crystal & system & method & remark & mean bond length ⟨d⟩ between OH and its 2 cation neighbours on the face with negative bound charge [Å] & average Bader charge of OH coordinated to 2 cations on the negatively polarized surface [e] \\
\hline
a free-standing (111) film of 5 cation layers cut from polar orthorhombic (Pca21) Hf0.5Zr0.5O2 & polar axis c, Hf and Zr in alternate planes, with 1 × (OH⁻ added on the positive face and H⁺ added on the negative face) per 45 Å² cell & r²SCAN+rVV10 & not checked against measurements & 2.20 & -0.71 \\